crystal & case & method & remark & initial-state O 1s binding-energy shift (relative to its element's mean in the defect-free film) [eV] & initial-state O 1s binding-energy shift (relative to the same atom without the defect) [eV] \\
\hline
amorphous InGaZnO4 of low density (5.24 g/cm³) & O atom (bonded to 1 In and 2 Ga; to 1 In, 2 Ga and 1 Zn without the defect; 3.97 Å from the defect) at an O vacancy holding one H (charge +1; as H on metal; the missing O was bonded to 2 In and 2 Zn; nearest metals In at 2.0 Å, Zn at 2.2 Å, In at 2.2 Å, Zn at 2.3 Å and Ga at 3.4 Å) & DFT (r2SCAN) & not checked against measurements; a learned potential made the glass; without the cell's charged background, about 0.2 eV higher per unit of positive charge; with the core hole its sign may differ & 0.29 & -0.01 \\